compound; symmetry; theory; reflectance (450 nm) [%]; reflectance (550 nm) [%]; reflectance (633 nm) [%]; reflectance (650 nm) [%]
Y2Cu2In3; C2/m; DFT (r2SCAN); 51; 54; 60; 60
Sc3CoRu2Ga3; P-62m; DFT (r2SCAN); 52; 53; 53; 55
Y5SnSe5; C2/m, No. 12; r²SCAN+rVV10; 26; 24; 28; 29
La2Pd3GaSi4; P-4m2; DFT (r2SCAN); 48; 51; 47; 48
Ba2CoPtN; P4/mmm, No. 123; DFT (r2SCAN); 43; 44; 45; 45
ZrPo; P6_3/mmc, No. 194; DFT (r2SCAN); 44; 52; 52; 52
BaYRh4; F-43m, No. 216; DFT (r2SCAN); 50; 55; 68; 68
Pd8AgSi2; Immm, No. 71; DFT (r2SCAN); 56; 62; 65; 65
LaAg2GaAl; P4/nmm, No. 129; DFT (r2SCAN); 50; 57; 60; 62
FeAgAl2; P4/mmm, No. 123; DFT (r2SCAN); 49; 43; 52; 54
TaRhPd2; P4/mmm, No. 123; DFT (r2SCAN); 61; 62; 62; 62
Mg2InN; Cmcm, No. 63; DFT (r2SCAN); 61; 59; 59; 59
dizirconium carbide; Pnma, No. 62; DFT (r2SCAN); 38; 38; 38; 39
AuSn3; I-42m, No. 121; DFT (r2SCAN); 79; 79; 79; 79
Rh3Ir2Pt4; C2/m, No. 12; DFT (r2SCAN); 75; 79; 79; 79
SrAg11Zn; C2/m, No. 12; DFT (r2SCAN); 79; 84; 85; 86
Ta4CoP; I422; DFT (r2SCAN); 53; 52; 54; 55
SrRhAuGa2; P4/nmm, No. 129; DFT (r2SCAN); 55; 66; 64; 63
Ti2PdC; Cmcm; DFT (r2SCAN); 49; 50; 53; 53
NbNi6Zn5; P2/m; DFT (r2SCAN); 54; 58; 59; 59
Cu2ZrIn; P63/mmc; DFT (r2SCAN); 47; 53; 55; 54
TmPdZn; Pnma, No. 62; DFT (r2SCAN); 50; 57; 63; 64
Au7Zn2Al2; Imm2, No. 44; DFT (r2SCAN); 71; 72; 75; 76
SrAg3Se3; R-3, No. 148; r²SCAN+rVV10; 20; 13; 9; 8